Within DFT-PBEsol, a neutral Sn-site vacancy (V_Sn) (3-fold site) in Y4Ni2InSn4 intermetallic in P-1 (supercell size: 33 atoms, reference: pure elements) is found to have a formation enthalpy of 2.98 eV.

MnS2O6F2 in P-3 was studied in mTASK, where its maximum site-projected spin moment equals 4.730 Bohr magnetons.

scandium zinc oxide (Sc3ZnO) in P63/m was studied in DFT-PBEsol, where its density of states within about 0.4 eV of the Fermi energy equals 0.829 states/eV per atom.

The (110) surface of indium nickel antimonide (InNiSb) in F-43m (10.9-Å-thick slab) was studied in PBEsol+DMFT, where its theoretical electronic band gap equals 0.00 eV.

The (100) surface of Mn3Co4Ga intermetallic in I4/mmm (7.9-Å-thick slab) was studied in DFT-HSE06, where its vacuum work function equals 4.35 eV.

A (100) thin film of Na3H2I (about 9 Å thick, orientation given in the ordered crystal's axes, with potassium in place of the outermost sodium) was studied in HISS, where its EA equals 0.67 eV.

The (010) surface of manganese iron germanide (MnFeGe) in Pmmn (3.8-Å-thick slab) was studied in DFT-r2SCAN (remark: doubtful), where its density of states within about 0.2 eV of the Fermi energy equals 0.568 states/eV per atom and its spin polarization near E_F equals -21.95 %.

Within DFT-PBEsol, MgAu8Al2 intermetallic in C2/m (remark: without LO-TO splitting) is found to have an ω_max(Γ) of 270 cm-1.